According to DFT-HSE06, a Si atom (bonded to 2 O at 1.64 to 1.66 Å, 1 C at 1.87 Å and 1 Si at 2.51 Å; 1.5 Å from the defect's centre; 0.4 Å into the amorphous SiO2 from the interface) at an O vacancy (charge 0; 0.3 Å into the amorphous SiO2 from the interface) in a stack of SiO2 on (1-100)-oriented SiC (4H polytype) (remark: one small model of the interface) has a ground-state IAO charge of Si of 1.24 e.
According to DFT-HSE06, a Si atom (bonded to 3 O at 1.60 to 1.62 Å and 1 Sb at 2.63 Å; bonded to the added Sb; 0.1 Å into the Si from the interface) at a Si dangling bond (backed by three Si, a model of the Pb1 centre) with Sb in place of the Si (charge 0; 0.3 Å into the Si from the interface) in a stack of SiO2 on Si(001) (remark: one small model of the interface) has a ground-state IAO charge of Si of 1.43 e.
At the DFT-HSE06 level, a Si atom (bonded to 2 Si at 2.36 to 2.48 Å and 1 Ge at 2.39 Å; 2.1 Å from the defect's centre; 6.3 Å into the Si0.5Ge0.5 from the interface) at a Si vacancy (charge 0; 7.7 Å into the Si0.5Ge0.5 from the interface) in a stack of coherently strained Si0.5Ge0.5 on (001) silicon (remark: one small model of the interface) shows a ground-state IAO charge of Si of 0.02 e.